DFT-r2SCAN gives monoclinic Cs3VO5 in Cm a formation energy of -2.0 eV per atom.

DFT-r2SCAN predicts that a (10-1)-oriented surface of monoclinic Ti2GeSeS4 in P21/m has a work function of 5.3 eV.

DFT-r2SCAN gives triclinic TiHfO4 in P-1 a shear modulus of 75 GPa and a Young's modulus of 199 GPa.

DFT-r2SCAN predicts that tetragonal GaCu4 in I4/m has a density of 8.98 g/cm³, an energy above competing phases of 6 meV/atom, a cohesive energy of 3.76 eV/atom and a states at Fermi level of 0.29 per eV per atom.

DFT-r2SCAN gives a (10-10)-oriented surface of hexagonal AlTaHf2C2 in P63/mmc a surface energy of 2.0 J/m².

DFT-r2SCAN predicts that Nb2N3 in Pnma has a shear modulus of 137 GPa and a Young's modulus of 356 GPa.

r2SCAN+rVV10 gives triclinic Ga5Ba3KSe10Cl2 in P1 a net magnetic moment of 0.0 μB per atom.

r2SCAN+rVV10 predicts that VSbO4 in C2/c has a formation energy of -2.1 eV per atom.

DFT-r2SCAN gives Fe2Pd5Pt2 in Cm a calculated band gap of 0.0 eV.

DFT-r2SCAN predicts that orthorhombic Zn3Be9As4Te6 in C222 has a density of 5.06 g/cm³, an energy above competing phases of 66 meV/atom and a cohesive energy of 3.19 eV/atom.

DFT-HSE06 predicts that orthorhombic CoKB3O6 in C2221 has a calculated least direct gap of 4.77 eV.

DFT-r2SCAN predicts that monoclinic Ti2Se3S3 in Pm has a net magnetic moment of 0.0 μB per atom.

r2SCAN+rVV10 predicts that GeN in P63/mmc has a net magnetic moment of 0.0 μB per atom.

DFT-r2SCAN predicts that rhombohedral Li3SiS in R-3m has a calculated band gap of 1.1 eV.

DFT-r2SCAN gives orthorhombic Co3Si in Cmcm a shear modulus of 110 GPa and a Young's modulus of 284 GPa.

r2SCAN+U gives Cu2Ni4(TeO6)(TeO3)2 in P21212 a density of 5.82 g/cm³ and an energy above competing phases of 32 meV/atom.

r2SCAN+U, at the ground state's structure predicts that SrSn(PO4)2 in C2/c has an estimated depth of Ce³⁺'s 5d level below the conduction band of 0.42 eV.

DFT-r2SCAN predicts that Co2NiSn3 in Cmmm has a shear modulus of 63 GPa and a Young's modulus of 159 GPa.

DFT-HSE06 predicts that La6MgO4(PO4)4 in P-1 has a net magnetic moment of 0.0 μB per atom.

r2SCAN+rVV10 predicts that tetragonal Bi7IrMg8K8 in P4mm has a formation energy of -0.5 eV per atom.

r2SCAN+rVV10 predicts that tetragonal Zr2HTe in P4/nmm has a density of 6.82 g/cm³, a cohesive energy of 4.94 eV/atom and a states at Fermi level of 0.315 per eV per atom.

r2SCAN+U gives triclinic V4TiMnO14 in P-1 a formation energy of -2.4 eV per atom.

DFT-r2SCAN predicts that orthorhombic Gd3SbO7 in Cmcm has a formation energy of -3.2 eV per atom.

r2SCAN+rVV10 gives a (0001)-oriented surface of trigonal ZrMgCl6 in P-31c a surface energy of 0.1 J/m².